Calculated properties

KTlB₂Br₈ (R3̄) by r2SCAN+rVV10 → E_hull 6 meV atom⁻¹, cohesive energy (E_coh) 3.19 eV atom⁻¹, mass per unit volume 4.24 g/cm3, E_form (SOC) -0.859 eV atom⁻¹